DFT results

We ran DD-PBE0 on HSE06 geometries on an Os substitutional on In (Os_In) in bixbyite In2O3 [Ia-3, cubic] (charge +1, spin 1, on the In site with 6 O at a mean 2.18 Å, about Ci symmetry, nucleus: Os with 6 O at 1.99 to 2.05 Å, part of the defect and with the most spin) (remark: transition-metal guests' couplings missed their lab check; much of the isotropic part may be the PAW potential's error; the PAW potential made test molecules' isotropic parts too large; the orbital term is left out, and may be large; the isotropic part lacks core polarization) and found that its isotropic hyperfine parameter a of ¹⁸⁹Os is -365 MHz.